| Formula | System | Theory | Remark | Quadrupole coupling C_Q of ¹⁷O [MHz] | Field-gradient asymmetry η |
|---|---|---|---|---|---|
| amorphous InGaZnO4 quenched at 270 K/ps | O atom (bonded to 2 In and 1 Ga; 3.07 Å from the defect) at interstitial H (charge +1; as a hydroxyl; nearest metals Zn at 2.6 Å, In at 2.6 Å, In at 2.7 Å, Ga at 3.4 Å and Ga at 3.4 Å) | DFT-r2SCAN | such values missed their lab check; a learned potential made the glass | 5.51 | 0.13 |